crystal	system	method	remark	IR intensity per cell with the field normal to the surface [km/mol]
hydroxylated α-cristobalite SiO₂(101) (single silanols, 4.9 OH/nm²)	band of the bend of NH bonded to C and Hf (mixed with the rock of CH3 bonded to N; the higher in wavenumber of 2 such; one mode per cell) at the reacting site after the step O-HfCl3* + MeNH2 → O-HfCl2(NHMe)* + HCl (earlier: HfCl4 binds at O-H and loses Cl as HCl), 1.6 nm² cell	r²SCAN+rVV10	not checked against measurements; the product may have lower forms	0.3